Simulation summary

According to a calculation of effective masses (r²SCAN on HSE06+D3's structure, without spin-orbit coupling), vacancy-ordered double perovskite potassium hexabromopalladate(IV) has a larger of the electron and hole density-of-states effective masses (r2SCAN) of 5.26 m_e. At the DFT-r2SCAN level, CuBe2InTe4 (I-42m) shows a mean atomic volume of 26.4 Å3/atom. At the DFT-r2SCAN level, KBiF6 (R-3, no. 148) shows a net magnetization of 0.00 μB/atom. According to r²SCAN+rVV10, SbPTe$_3$ (R3m, rhombohedral) has a formation energy of 0.05 eV per atom.